Q: What does hybrid DFT (HSE06) give for Cu substituting for In (CuIn) in InAl$_{3}$P$_{4}$ (space group P$\bar{4}$3m) (chemically ordered alloy) (remark: this method missed its lab check)?
A: The lowest stable charge state is -2 e.

Q: What does DD-RSH-CAM give for Rh substituting for In (RhIn) in InAlP$_{2}$ (space group P$\bar{4}$m2)?
A: The lowest stable charge state is -2 e.

Task: estimate the r²SCAN+rVV10 with HSE06 band edges result for Er on Mo's site in 2H-MoTe2 (space group P63/mmc) (remark: a charge may not be stable; this method missed its lab check).
Answer: lowest stable charge state -3 e

Q: What does r²SCAN+rVV10 with HSE06 band edges give for Ge substituting for Te (GeTe) in Mg$_{3}$CdTe$_{4}$ (space group P$\bar{4}$3m) (chemically ordered alloy) (remark: a further charge may be stable)?
A: The lowest stable charge state is -2 e.

Q: What does hybrid DFT (HSE06) give for Pt substituting for Sc (PtSc) in ScAl$_{7}$N$_{8}$ (space group Cm) (chemically ordered alloy)?
A: The lowest stable charge state is -3 e.

Q: What does DD-RSH-CAM give for W on La's site in cubic La2O3 (space group Ia-3) (on the 24d site with 6 O neighbours at a mean 2.45 Å) (remark: a charge may not be stable; a further charge may be stable)?
A: The lowest stable charge state is -2 e.

Q: What does hybrid DFT (HSE06) give for As on Mo's site in 2H-MoS2 (space group P63/mmc) (remark: this method missed its lab check)?
A: The lowest stable charge state is -1 e.

Task: estimate the r²SCAN+rVV10 with HSE06 band edges result for interstitial Cu in orthorhombic Sb2Se3 (space group Pnma) (remark: a lower state may be missing).
Answer: lowest stable charge state -1 e

Q: What does DD-RSH-CAM give for Pd substituting for Mo (PdMo) in 2H-MoSe$_{2}$ (remark: a charge may not be stable)?
A: The lowest stable charge state is -2 e.

Q: What does hybrid DFT (HSE06) give for H substituting for Sb (HSb) in GaAlSb$_{2}$ (space group P$\bar{4}$m2) (chemically ordered alloy) (remark: a further charge may be stable)?
A: The lowest stable charge state is -2 e.

Q: What does DD-RSH-CAM give for Pd substituting for Al (PdAl) in Al$_{8}$SbAs$_{7}$ (space group F$\bar{4}$3m) (ordered alloy, 16e site, 3 As + 1 Sb neighbours at a mean 2.49 Å) (remark: a charge may not be stable)?
A: The lowest stable charge state is -2 e.

Task: estimate the r²SCAN with HSE06 band edges result for a Mo interstitial (Mo$_\text{i}$) in GaAl$_{3}$P$_{4}$ (space group P$\bar{4}$3m) (chemically ordered alloy) (remark: a lower state may be missing; a further charge may be stable).
Answer: lowest stable charge state 0.00 e

Q: What does r²SCAN with HSE06 band edges give for Mn substituting for Ba (MnBa) in rhombohedral BaTiO$_{3}$ (remark: a further charge may be stable; a lower state may be missing; this method missed its lab check)?
A: The lowest stable charge state is 0.00 e.

Task: estimate the hybrid DFT (HSE06) result for Se substituting for O (SeO) in orthorhombic PbZrO$_{3}$ (on the 4f site coordinated by 2 Zr at 2.05 Å on average) (remark: a charge may not be stable; a lower state may be missing; a further charge may be stable).
Answer: lowest stable charge state -4 e

Task: estimate the DD-RSH-CAM result for Ag substituting for Zr (AgZr) in Pb$_{2}$ZrTiO$_{6}$ (space group R3m) (remark: a further charge may be stable).
Answer: lowest stable charge state -3 e

Task: estimate the hybrid DFT (HSE06) result for Sr on Hf's site in monoclinic HfO2 (space group P21/c) (remark: a further charge may be stable).
Answer: lowest stable charge state -2 e